Simulation summary

ReGaGe (P4/nmm), (110) surface, slab: large by RPBE -> adsorption energy of atomic hydrogen at the GGA-RPBE level -0.696 eV